We ran PBEsol ΔSCF on r²SCAN+rVV10 geometries on a surface Ge atom (bonded to 3 Ge, and to Hf of the adsorbate; 0.2 Å below the adsorbate-free surface's top heavy atom; one of 2 alike) beside intact adsorbed Hf(NMe2)4 on bare Ge(100), with buckled dimers (p(2×2)) (coverage 0.78 per nm²) (remark: its lab check passed, but had no case like this; a 3p hole stands in for the 3d one) and found that its core-level Ge 3d5/2 binding energy (from the vacuum level of the adsorbate-free surface, calibrated to one measured line) is 33.30 eV and its core-level Ge 3d5/2 binding-energy shift (relative to the substrate's own line) is -0.52 eV.
We ran PBEsol on r²SCAN+rVV10 geometries on a ferroelectric Pca2_1 ZrO2(001) film sandwiched between W(110) electrodes under short-circuit conditions (8 cation planes thick, bcc W strained to fit the film, abrupt single-domain model, polarization counted from cubic fluorite, with 1 O added for each outermost cation at its top interface) (remark: not checked against measurements) and found that its difference between the polarities in the two interfaces' mean electron barrier (polarized up minus down) is -0.45 eV and its energy difference between the polarities (polarized up minus down) is -0.05 J/m².
When an ordered monolayer of the phosphonic acid C10H6F17O3P (R-PO(OH)2 → RPO3H* + ½ H2, R = 1H,1H,2H,2H-perfluorodecyl) on clean Cu(110) (2-molecule cell, 3.19 molecules/nm²) is calculated with optB88-vdW on rev-vdW-DF2 geometries (remark: not checked against measurements; noisy by about 0.05 eV), the work function of the uncoated surface is 4.78 eV.
We ran PBEsol on r²SCAN geometries on an extra Fe atom in amorphous Si3N4 (mean over cells' lowest sites) (remark: not checked against measurements; a learned potential made the glass; the guest binds to a flaw of the glass in some cells) and found that its transition level above valence band (+2/+1) is 0.90 eV.
When a vacuum-separated HfO2 (111) slab containing 3 cation planes and constructed from the non-centrosymmetric orthorhombic structure (space group Pca2_1) (bulk P along [001], 4 surface oxygen per face per 45 Å² cell replaced, each by 2 fluorine atoms) is calculated with PBEsol on r²SCAN+rVV10 geometries (remark: not checked against measurements; includes the effect of the field from its faces' net charge; it may have no barrier to the lower form; only metastable), the excess energy per surface area (mean of both faces, relative to the crystal and free HF and H2O at 0 K) is -0.745 J/m², the energy relative to the bulk monoclinic (P21/c) phase and free HF and H2O at 0 K is -288.0 meV per cation and the energy change from the bare film (per O replaced by 2 F, taking up HF and giving off H2O, negative if favorable) is -1.465 eV.
We ran DD-r²SCAN on a sulfur–gallium defect pair (S_C–Ga_Si) in 4H-carborundum (P6_3mc) (ground-state configuration in each charge state) (remark: its two charges lie on unlike sites or axes; not checked against measurements) and found that its transition level above valence band (+1/0) is 3.02 eV, its pressure coefficient of the transition level's height above the valence band (+1/0) is 6 meV/GPa and its pressure coefficient of the transition level's depth below the conduction band (+1/0) is -3 meV/GPa.
We ran ωB97M-V/SMD//B3LYP-D4 on TS-2 of the water attack cleaving the Si–Si bond in Si(OH)3-SiH2F, a silicon cluster model, in aqueous solution (3 further explicit waters, in pure water, associative path; at this point: Si-Si breaks and H transfer) and found that its Si-Si Wiberg bond order (bond to the leaving group) is 0.35, its intrinsic atomic orbital charge on the central Si is 1.80 e and its intrinsic atomic orbital charge on the leaving Si is 0.34 e.
We ran r²SCAN+rVV10//rev-vdW-DF2 on the reaction SiH4* + Cl* → SiH3* + HCl* on Ni-terminated δ-Ni2Si(100) (axes b < a < c) precovered with 5.7 Cl per nm² (surface cell area 1.05 nm²) (remark: the same calculation in rev-vdW-DF2 missed its lab check on clean surfaces' barriers; the barrier may be too high, as the path starts above the reactants' lowest state) and found that its activation barrier from the separately adsorbed reactants is 1.84 eV and its energy of the transition state less that on the clean surface, both relative to the gas is 1.22 eV.
We ran HSE06 on a calcium–carbon defect pair (Ca_Al–C_Al) in α-aluminium oxide (charge +1, spin 1/2, about C1 symmetry, nucleus: Al with 6 O at 1.84 to 1.97 Å, 3.85 Å from the atom with the most spin) (remark: a lower, rearranged state exists; the isotropic part lacks core polarization) and found that its isotropic ²⁷Al hyperfine coupling a is 11.1 MHz and its axial ²⁷Al hyperfine coupling b (A∥ = a + 2b) is 3.61 MHz.
We ran RPBE on InN (P63mc) (wurtzite structure, in tension along [0001], other stresses relaxed) and found that its true tensile stress (at 14.2% tensile strain) is 18.2 GPa, its true tensile stress (at 15% tensile strain) is 18.1 GPa, its true tensile stress (at 15.6% tensile strain) is 17.9 GPa, its true tensile stress (at 16.2% tensile strain) is 17.6 GPa and its true tensile stress (at 17.5% tensile strain) is 16.2 GPa.
We ran RPBE on r²SCAN geometries on ruthenium at an interstitial site (Ru_i) in tantalum mononitride (P-62m) (remark: not checked against measurements; may not be converged with the cell's size) and found that its solution energy (against bulk Ru) is 7.35 eV.
When the reaction acac* + O* → CH3C(O)CHC(CH2)O* + OH* on Ir(100) (acac: acetylacetonate) is calculated with rev-vdW-DF2 (remark: this method missed its lab check), the activation barrier from the separately adsorbed reactants is 0.87 eV.
We ran RPBE on rescaled r²SCAN geometries on a free-standing 2.95 nm thick (110) film of TiAl (P4/mmm) (indices of the four-atom cell, 21 atomic layers, both faces Al-terminated, 300 K, current along [001]) (remark: not checked against measurements; functionals differ widely on its moments) and found that its ballistic conductance per width (Fermi level shifted by -0.2 eV) is 24.8 G₀/nm, its ballistic conductance per width (Fermi level shifted by -0.1 eV) is 24.7 G₀/nm, its ballistic conductance per width (Fermi level shifted by +0.1 eV) is 25.3 G₀/nm and its ballistic conductance per width (Fermi level shifted by +0.2 eV) is 25.5 G₀/nm.
When Mo segregated to the Σ11 (113)[1-10] symmetric tilt GB in face-centred cubic Rh (substitutional at Rh site, 1.19 solute atoms/nm²) is calculated with LAK + Landauer transport (remark: the same calculation in r2SCAN missed its lab check on pure metals' clean boundaries; the solute hardly binds there; the solute's site lies off the boundary plane; may not be converged), the specific resistance added to the clean boundary's is 0.040 fΩ m², the specific resistance is 0.227 fΩ m², the mean electron reflection probability is 35.0 % and the Landauer conductance per area is 1.546 ×10¹⁵ S/m².
We ran RPBE-D3//r²SCAN+rVV10 on pyridine adsorbed on GaAs(100)-(2×2), ending in As-S pairs (coverage 0.78 per nm², intact) (remark: not checked against measurements) and found that its adsorption energy (negative if bound) is -0.69 eV.
When a Cl atom (in Cl4Ta; bonded to Ta, and to Zn of the surface) of reacted TaCl5 (split into Cl4Ta (on O and Zn) and Cl (on Zn)) on hydroxyl-terminated wurtzite ZnO(0001) with bridging OH at a surface density of 5.6 nm⁻² (0.92 nm⁻² coverage) is calculated with r²SCAN+rVV10 (remark: the slab has an unscreened polarization field; other products may be lower), the bond length Cl-Ta is 2.68 Å, the bond length Cl-Zn (to the surface) is 2.32 Å and the height above the adsorbate-free surface's top heavy atom is 1.0 Å.